Calculated properties

HSE06 run on h-BN, nitrogen–nitrogen defect pair (N(B)–N(B)), at the measured lattice, charge -1, spin 1/2, about C1 symmetry, nucleus: N with 1 N at 1.40 Å and 1 B at 1.41 Å, 2.21 Å from the atom with the most spin (remark: a lower, rearranged state exists) finished: isotropic hyperfine parameter A_iso of ¹⁴N = 48.9 MHz, ¹⁴N anisotropic hyperfine constant b (A∥ = a + 2b) = 12.3 MHz, ¹⁴N nuclear quadrupole coupling constant = 5.16 MHz, asymmetry parameter η = 0.45, net spin within the atom's Voronoi cell = 0.216 electrons, s-projected spin magnetization within the atom's PAW sphere = 0.018 electrons
r2SCAN on HSE06 geometries run on beta-Si₃N₄ (space group No. 176), interstitial iridium (Irᵢ), charge 0, spin 1/2, about C1 symmetry, nucleus: N with 3 Si at 1.75 Å, 2.76 Å from the atom with the most spin (remark: in a test radical the isotropic part was over 25% off the all-electron value) finished: isotropic hyperfine parameter A_iso of ¹⁴N = 8.54 MHz, ¹⁴N anisotropic hyperfine constant b (A∥ = a + 2b) = 2.02 MHz